compound, symmetry, system, method, work function φ [eV]
V5Pd, C2/m, "(110) face, thickness t = 11.4 Å", WC, 3.31